Computed values

GdS3TlZn (space group Cmcm) | r2SCAN+rVV10 | ΔHf -1.40 eV per atom
Ca4ScZn5 (space group P4/mmm) | r2SCAN meta-GGA | ΔHf -0.25 eV per atom
Ag4LaSn2 (space group P4_2/mnm) | r2SCAN meta-GGA | ΔHf -0.30 eV per atom
Li4AuTl3 (space group P4/mmm) | r2SCAN meta-GGA | ΔHf -0.32 eV per atom
Rb2HgCdCl6 (space group I4/m) | r2SCAN+rVV10 | ΔHf -1.63 eV per atom
La2Pt4AuP3 (space group P-4m2) | r2SCAN meta-GGA | ΔHf -0.97 eV per atom
F6O3PbTc2 (space group P-3m1) | r2SCAN meta-GGA | ΔHf -2.16 eV per atom
La2Ni4P3Zn (space group P-4m2) | r2SCAN meta-GGA | ΔHf -0.94 eV per atom
Ag12Al2Mg5 (space group C2/m) | r2SCAN meta-GGA | ΔHf -0.10 eV per atom
La3MgPd12 (space group P4/mmm) | r2SCAN meta-GGA | ΔHf -0.72 eV per atom
GaMnPdRh (space group I-4m2) | r2SCAN meta-GGA | ΔHf -0.65 eV per atom
AuLa2Sn2 (space group C2/m) | r2SCAN meta-GGA | ΔHf -0.91 eV per atom
La2BiAs3 (space group Imm2) | r2SCAN+rVV10 | ΔHf -1.20 eV per atom
La2AgO2 (space group I4/mmm) | r2SCAN meta-GGA | ΔHf -2.55 eV per atom
Au2Ce3Ru2Si4 (space group Immm) | r2SCAN meta-GGA | ΔHf -0.91 eV per atom
BaPaS3 (space group Pnma) | r2SCAN+rVV10 | ΔHf -2.18 eV per atom
Ag2NiNpO6 (space group R-3) | r2SCAN+U | ΔHf -1.36 eV per atom
Sc6SiZn5 (space group Cmmm) | r2SCAN meta-GGA | ΔHf -0.46 eV per atom
Mn6PtRh5 (space group Cmmm) | r2SCAN meta-GGA | ΔHf -0.48 eV per atom
F11FeHf2 (space group Ibam) | r2SCAN+U | ΔHf -3.58 eV per atom
Cs3BP2 (space group C2/c) | r2SCAN+rVV10 | ΔHf -0.59 eV per atom
Ca2N2Pu (space group R-3m) | r2SCAN+rVV10 | ΔHf -1.20 eV per atom
B2RuW2 (space group Immm) | r2SCAN meta-GGA | ΔHf -0.30 eV per atom
Ga3Ir2Ni (space group P4/mmm) | r2SCAN meta-GGA | ΔHf -0.40 eV per atom